Computed values

At the MS0 level, Cl substituting for C (site 4 of 7) in Hf3Ta3NbC7 in P1 (1 in 14) shows a density of states within about 0.4 eV of the Fermi level of 0.283 states/eV per atom.
According to vdW-DF-cx, CIn₅P₄ in I4/m has a density of states within about 0.4 eV of the Fermi level of 0.513 states/eV per atom.
At the LDA level, a neutral Vac_Ag center in BaSrPdAg intermetallic in F4̄3m (32-atom simulation cell) shows a density of states within about 0.4 eV of the Fermi level of 0.561 states/eV per atom.
At the HSE level, a Si_Ge center in FeB-type GeZr (1 in every 16 substituted) shows a density of states within about 0.4 eV of the Fermi level of 0.232 states/eV per atom.
At the vdW-DF-cx level, a Cd_Si center in Zr₂Si (zirconium silicide) in I4/mcm (dopant: Cd, 12.5%) shows a density of states within about 0.4 eV of the Fermi level of 0.736 states/eV per atom.
According to GGA-PBEsol, Mg2Rh in P-62m has a density of states within about 0.4 eV of the Fermi level of 0.353 states/eV per atom.
According to OFR2, CrMoRu₆Al₄ intermetallic in Amm2 has a density of states within about 0.4 eV of the Fermi level of 0.499 states/eV per atom, a spin polarisation near the Fermi level of 30.01 %, a largest spin moment on one atom of 1.794 μB and an energy of mixing from CrRu3Al2 and MoRu3Al2 in the Cmmm structure of -10.47 meV/atom.
According to r²SCAN, an O_N center (site 2 of 4) in C₃N₄Nb₄Ta₃ in P3m1 (dopant: O, 25%) has a density of states within about 0.4 eV of the Fermi level of 0.353 states/eV per atom.
According to MS1, a neutral Sb vacancy in Zr2Ni4GaSb in P-3m1 (32-atom cell) has a density of states within about 0.4 eV of the Fermi level of 0.552 states/eV per atom.
According to GGA-PBEsol, a neutral Vac_Mn center in CrMnRuSb (chromium manganese ruthenium antimonide) in F4̄3m (32-atom simulation cell) (remark: doubtful) has a density of states within about 0.4 eV of the Fermi level of 0.437 states/eV per atom, a spin polarisation near the Fermi level of 71.08 %, a net spin moment of the cell of 9.087 μB and a largest spin moment on one atom of 3.224 μB.
According to r²SCAN, As substituting for P in Nb5B2P in Fmmm (1 in 4) has a density of states within about 0.4 eV of the Fermi level of 0.267 states/eV per atom.
At the r²SCAN level, a N_C center (next to 1 Si and 3 Ti) in C₄MoSiTi₂ in P3m1 (1 in every 16 substituted) shows a density of states within about 0.4 eV of the Fermi level of 0.336 states/eV per atom.
At the r²SCAN level, a Pt_Ir center in CaIrO₄ (calcium iridium oxide) in P2₁/c (1 in every 4 substituted) shows a density of states within about 0.4 eV of the Fermi level of 0.430 states/eV per atom, a spin polarisation near the Fermi level of 44.86 %, a net spin moment of the cell of 3.001 μB and a largest spin moment on one atom of 0.955 μB.
At the GGA-PBEsol level, Au₇Cu₂ intermetallic in P3̄1m shows a density of states within about 0.4 eV of the Fermi level of 0.275 states/eV per atom.
According to r²SCAN, an Al_Ta center (site 1 of 2) in 6R-Se₂Ta (1 in every 8 substituted) (remark: doubtful: the cells may differ in a second way, such as a distortion that only some of them made, so their differences needn't come from the stated change) has a density of states within about 0.4 eV of the Fermi level of 0.423 states/eV per atom.
At the optB88-vdW level, Sc₂BiS (scandium bismuth sulfide) in R3̄m shows a density of states within about 0.4 eV of the Fermi level of 0.546 states/eV per atom.
According to LDA, a neutral Vac_In center in In₂CuMnS₄ (indium copper manganese sulfide) in I4̄2m (32-atom simulation cell) has a density of states within about 0.4 eV of the Fermi level of 0.203 states/eV per atom, a spin polarisation near the Fermi level of -46.68 %, a net spin moment of the cell of 19.48 μB and a largest spin moment on one atom of 4.579 μB.
At the LDA level, a Co_Zr center in Zr₃O (zirconium oxide) in P6₃22 (1 in every 18 substituted) shows a density of states within about 0.4 eV of the Fermi level of 0.781 states/eV per atom, a spin polarisation near the Fermi level of -3.06 %, a net spin moment of the cell of 0.713 μB and a largest spin moment on one atom of 0.750 μB.
At the r2SCAN+D4 level, BaCaZn in P4/nmm shows a density of states within about 0.4 eV of the Fermi level of 0.891 states/eV per atom.
According to HSE, a neutral Zr_Al center (site 1 of 4) in YZr₃Al₈ intermetallic in P3m1 (36-atom simulation cell) has a density of states within about 0.4 eV of the Fermi level of 0.348 states/eV per atom.
At the GGA-PBEsol level, a neutral Vac_Ti center in Ta₂TiO₆ (tantalum titanium oxide) in P4₂/mnm (36-atom simulation cell) shows a density of states within about 0.4 eV of the Fermi level of 0.352 states/eV per atom, a spin polarisation near the Fermi level of 28.37 %, a net spin moment of the cell of 2.429 μB and a largest spin moment on one atom of 0.524 μB.
At the vdW-DF2 level, a K_Ba center in BaIrGa₆ intermetallic in P4/mmm (1 in every 4 substituted) shows a density of states within about 0.4 eV of the Fermi level of 0.397 states/eV per atom.
At the r2SCAN+SOC level, Nb₅Te₄ (niobium telluride) in I4/m shows a density of states within about 0.4 eV of the Fermi level of 0.596 states/eV per atom.
According to r²SCAN, Pt substituting for Pd in Sc3Pd2Zn7 in C2/m (1 in 6) has a density of states within about 0.4 eV of the Fermi level of 0.686 states/eV per atom.
At the r²SCAN level, Ti2NbCo6Pt3 in Pm shows a density of states within about 0.4 eV of the Fermi level of 0.757 states/eV per atom.
According to GGA-PBEsol, Ni substituting for Pt in BaMgPt2In in I-4m2 (25% Ni) has a density of states within about 0.4 eV of the Fermi level of 0.519 states/eV per atom.
At the r2SCAN+SOC level, a neutral Vac_Zn center in ScZnIn₂ intermetallic in Cmcm (32-atom simulation cell) shows a density of states within about 0.4 eV of the Fermi level of 0.440 states/eV per atom.
At the LDA level, Hf₃PdNiSi₃ (hafnium palladium nickel silicide) in Amm2 shows a density of states within about 0.4 eV of the Fermi level of 0.435 states/eV per atom.
At the r²SCAN level, a vanadium substitutional on manganese (site 2 of 4) in Mn₁₃Si₃ (manganese silicide) in Pm3̄m (1 in every 26 substituted) (remark: doubtful) shows a density of states within about 0.4 eV of the Fermi level of 0.558 states/eV per atom, a spin polarisation near the Fermi level of 94.57 %, a net spin moment of the cell of 12 μB and a largest spin moment on one atom of 3.622 μB.
According to vdW-DF-cx, V₃C₂ (vanadium carbide) in Cmcm has a density of states within about 0.4 eV of the Fermi level of 0.510 states/eV per atom.
According to HSE, Pd₃In intermetallic in Pm3̄m has a density of states within about 0.4 eV of the Fermi level of 0.532 states/eV per atom.
At the vdW-DF-cx level, a neutral vanadium self-interstitial in PtV₂Se₆ (platinum vanadium selenide) in C2/m (27-atom simulation cell) shows a density of states within about 0.4 eV of the Fermi level of 0.580 states/eV per atom, a spin polarisation near the Fermi level of 27.28 %, a net spin moment of the cell of 9.966 μB and a largest spin moment on one atom of 1.864 μB.